First-principles data

crystal & symmetry & functional & result \\
\hline
Ba2YTaO6 & Fm-3m & r2SCAN shifted to the HSE06 gap & long-wavelength index of refraction 2.01; electronic part of the relative permittivity (ε$_{el}$) 4.03; index of refraction n for 589 nm light 2.05; reciprocal dispersive power 37; lowest photon energy with direct absorption coefficient α$_{dir}$ ≥ 1 μm⁻¹ 5.24 eV; calculated offset of the absorption onset above the band gap 0.26 eV \\
Rb$_{4}$NaCuO$_{2}$Se & P4/mmm & r2SCAN+rVV10 shifted to the HSE06 gap & long-wavelength index of refraction 1.78; electronic part of the relative permittivity (ε$_{el}$) 3.17; index of refraction n for 589 nm light 1.86; birefringence in the long-wavelength limit 0.021; birefringence value (Δn) at λ = 589 nm 0.029; lowest photon energy with direct absorption coefficient α$_{dir}$ ≥ 1 μm⁻¹ 3.10 eV \\
La2NiMnO6 & C2/m & r2SCAN+U shifted to the HSE06 gap & long-wavelength index of refraction 2.38; electronic part of the relative permittivity (ε$_{el}$) 5.68; index of refraction n for 589 nm light 2.53; birefringence in the long-wavelength limit 0.049; birefringence value (Δn) at λ = 589 nm 0.058; reciprocal dispersive power 11 \\
CdAlAsSe & R3m & r2SCAN+rVV10 shifted to the HSE06 gap & long-wavelength index of refraction 2.68; electronic part of the relative permittivity (ε$_{el}$) 7.20; index of refraction n for 589 nm light 3.00; birefringence in the long-wavelength limit 0.071; birefringence value (Δn) at λ = 589 nm 0.044; lowest photon energy with direct absorption coefficient α$_{dir}$ ≥ 1 μm⁻¹ 2.09 eV \\
Ba$_{4}$OI$_{6}$ & P6$_{3}$mc & r2SCAN+rVV10 shifted to the HSE06 gap & long-wavelength index of refraction 1.99; electronic part of the relative permittivity (ε$_{el}$) 3.95; index of refraction n for 589 nm light 2.04; birefringence in the long-wavelength limit 0.008; birefringence value (Δn) at λ = 589 nm 0.009; reciprocal dispersive power 25 \\
CsNa$_{2}$BiCl$_{6}$ & R3 & r2SCAN+rVV10 shifted to the HSE06 gap & long-wavelength index of refraction 1.79; electronic part of the relative permittivity (ε$_{el}$) 3.22; index of refraction n for 589 nm light 1.84; birefringence in the long-wavelength limit 0.008; birefringence value (Δn) at λ = 589 nm 0.010; reciprocal dispersive power 24 \\
lead hexafluorozirconate & Fm$\bar{3}$m & r2SCAN shifted to the HSE06 gap & long-wavelength index of refraction 1.47; electronic part of the relative permittivity (ε$_{el}$) 2.15; index of refraction n for 589 nm light 1.48; reciprocal dispersive power 48; lowest photon energy with direct absorption coefficient α$_{dir}$ ≥ 1 μm⁻¹ 6.96 eV; calculated offset of the absorption onset above the band gap 0.02 eV \\
tetragonal BaC2 & I4/mmm & r2SCAN shifted to the HSE06 gap & long-wavelength index of refraction 1.84; electronic part of the relative permittivity (ε$_{el}$) 3.40; index of refraction n for 589 nm light 1.89; birefringence in the long-wavelength limit 0.206; birefringence value (Δn) at λ = 589 nm 0.245; reciprocal dispersive power 23 \\
C$_{30}$H$_{16}$Cl$_{2}$CuN$_{4}$O$_{4}$ & P$\bar{1}$ & r2SCAN+rVV10 shifted to the HSE06 gap & long-wavelength index of refraction 1.98; electronic part of the relative permittivity (ε$_{el}$) 3.91; index of refraction n for 589 nm light 2.14; birefringence in the long-wavelength limit 0.621; birefringence value (Δn) at λ = 589 nm 0.858; lowest photon energy with direct absorption coefficient α$_{dir}$ ≥ 1 μm⁻¹ 2.66 eV \\
Na3Mn2PaTe6 & C2/m & r2SCAN+rVV10 shifted to the HSE06 gap & long-wavelength index of refraction 2.80; electronic part of the relative permittivity (ε$_{el}$) 7.85; index of refraction n for 589 nm light 4.01; birefringence in the long-wavelength limit 0.329; birefringence value (Δn) at λ = 589 nm 1.534; lowest photon energy with direct absorption coefficient α$_{dir}$ ≥ 1 μm⁻¹ 1.98 eV \\
BaGaO(BO$_{3}$) & Pccn & r2SCAN shifted to the HSE06 gap & long-wavelength index of refraction 1.65; electronic part of the relative permittivity (ε$_{el}$) 2.73; index of refraction n for 589 nm light 1.67; birefringence in the long-wavelength limit 0.048; birefringence value (Δn) at λ = 589 nm 0.050; reciprocal dispersive power 56 \\
CsCeAgSe3 & P21/m & r2SCAN+rVV10 shifted to the HSE06 gap & long-wavelength index of refraction 2.57; electronic part of the relative permittivity (ε$_{el}$) 6.60; index of refraction n for 589 nm light 2.92; birefringence in the long-wavelength limit 0.431; birefringence value (Δn) at λ = 589 nm 0.579; lowest photon energy with direct absorption coefficient α$_{dir}$ ≥ 1 μm⁻¹ 1.23 eV \\